Computed values

Q: What does r2SCAN+rVV10 give for La6Ge3SeS2 (space group C2/m, No. 12)?
A: The density of states at the Fermi level is 0.19 per eV per atom.

Task: estimate the r2SCAN+rVV10 result for Ni5IrSe12 (space group C2/m, No. 12).
Answer: density of states at the Fermi level 0.21 per eV per atom

Task: estimate the r²SCAN result for BaMnGa3 (space group Pm-3m, No. 221).
Answer: density of states at the Fermi level 0.089 per eV per atom

Q: What does r²SCAN give for Ca3Ni6SiB2 (space group R-3m)?
A: The density of states at the Fermi level is 0.39 per eV per atom.

Q: What does r²SCAN give for Cu5Zn4Ga (space group P4/mmm, No. 123)?
A: The density of states at the Fermi level is 0.22 per eV per atom.

Q: What does r²SCAN give for VFe14Ge (space group Cmmm, No. 65)?
A: The density of states at the Fermi level is 0.56 per eV per atom.

Q: What does r²SCAN give for Nb5Rh4Cu (space group P4/mmm)?
A: The density of states at the Fermi level is 0.85 per eV per atom.

Q: What does r²SCAN give for YCu5In7 (space group Imm2, No. 44)?
A: The density of states at the Fermi level is 0.25 per eV per atom.